{"formula": "reaction Rh(hfac)(CO)2(g) + 7/4 O2(g) → Rh(s) + 5/2 CF2O(g) + 1/2 CO2(g) + 4 CO(g) + HF(g)", "case": "hfac: hexafluoroacetylacetonate", "xc": "ωB97M-V with measured sublimation enthalpies", "remark": "this method missed its lab check", "change in enthalpy on reaction, ΔH, at 298 K [eV]": -5.92}
{"formula": "the reaction Ir(C2H4)2(acac)(g) + 3 (CH3)2NNH2(g) → Ir(s) + 3 CH3NCH2(g) + 2 C2H4(g) + 3 HCN(g) + 2 CO(g) + 13/2 H2(g)", "case": "acac: acetylacetonate", "xc": "ωB97M(2) with measured sublimation enthalpies", "remark": "the same calculation in ωB97M-V missed its lab check", "change in enthalpy on reaction, ΔH, at 298 K [eV]": 6.32}
{"formula": "reaction Ru(cymene)(tmm)(g) + 14 (CH3)2NNH2(g) → Ru(s) + 14 CH3NCH2(g) + 14 HCN(g) + 24 H2(g)", "case": "cymene: p-cymene, tmm: trimethylenemethane", "xc": "ωB97M-V with measured sublimation enthalpies", "remark": "this method missed its lab check", "change in enthalpy on reaction, ΔH, at 298 K [eV]": 19.49}
{"formula": "the reaction Mo(CH2CHCHCH2)3(g) + 6 HCHO(g) → Mo(s) + 6 C2H2(g) + 6 CO(g) + 9 H2(g)", "xc": "CCSD(T) with measured sublimation enthalpies", "change in enthalpy on reaction, ΔH, at 298 K [eV]": 10.50}